At the r2SCAN level, AgBi6O4(AsO4)4 in P-1 shows an electron effective mass m* of 7.70 mₑ.
At the r2SCAN level, AlTi$_{6}$Zn in P4/mmm, #123 shows a C11 of 165 GPa, a C12 of 73.7 GPa, a C13 of 82.6 GPa, a C33 of 169 GPa, a C44 of 83.9 GPa and a C66 of 81.3 GPa.